Computed values

compound	symmetry	case	functional	remark	highest-frequency Γ mode without LO–TO splitting [1/cm]
cubic perovskite BaMoO3	Pm-3m	-1% uniaxial strain along [111]	PET-OMAD-S (machine-learned potential)	without LO-TO splitting	546
HfSe2I2	C2/m	-	HSE06+D3	without LO-TO splitting	330